Computed values

α-Al$_2$O$_3$, H$_{i}$-Ca$_{Al}$ complex, most stable geometry for each charge state by r²SCAN (remark: not checked against measurements) → relaxation volume (charge 0) 14.8 Å³, slope of the formation energy with tensile biaxial strain in the (001) plane (charge 0) -409 meV/%, slope of the formation energy with tensile strain under uniaxial stress along [100] (charge 0, minimum over orientations) -157 meV/%, slope of the formation energy with tensile strain under uniaxial stress along [100] (charge 0, maximum over orientations) -123 meV/%
HfO$_2$ (space group Pca2$_1$), Si$_{Hf}$-La$_{Hf}$ complex, most stable geometry for each charge state by DD-r2SCAN (remark: not checked against measurements) → relaxation volume (charge -1, Fermi level at the valence band top) 15.8 Å³, relaxation volume (charge -1, Fermi level at the conduction band bottom) 14.0 Å³, slope of the formation energy with tensile biaxial strain in the (001) plane (charge -1, Fermi level at the valence band top) -345 meV/%, slope of the formation energy with tensile strain under uniaxial stress along [100] (charge -1, Fermi level at the valence band top) -122 meV/%